DFT results

Task: estimate the TASK on r2SCAN geometries result for ZnTe (F-43m) with Sb on 3.12% of the Te sites (5.6×10²⁰ cm⁻³) (periodic array of neutral dopants, at the undoped r2SCAN+rVV10 lattice, no spin-orbit coupling) (remark: not checked against measurements).
Answer: EV(doped) − EV(undoped) with the host cores aligned 0.160 eV, unfolded spectral weight of the valence band maximum 86 %, percentage contribution of antimony to the valence band maximum (VBM) 12 %, ΔE_CBM (doped minus undoped, host cores aligned) 0.047 eV, unfolded spectral weight of the conduction band minimum 96 % and fraction of the conduction band edge state on antimony 0.8 %

Q: What does TASK on r2SCAN geometries give for 4H-SiC:Ti (P63mc, 1.56% of Si sites, [Ti] = 7.6×10²⁰ cm⁻³) (neutral dopants periodically arranged on quasi-cubic sites (4 C neighbors, symmetry 3m), undoped lattice constants from r2SCAN, SOC omitted) (remark: not checked against measurements; another form is close in energy, and other methods may prefer it)?
A: The EV(doped) − EV(undoped) with the host cores aligned is -0.047 eV, the unfolded spectral weight of the valence band maximum is 97 %, the percentage contribution of titanium to the valence band maximum (VBM) is 0.8 %, the ΔE_CBM (doped minus undoped, host cores aligned) is -0.057 eV, the unfolded spectral weight of the conduction band minimum is 84 % and the fraction of the conduction band edge state on titanium is 15 %.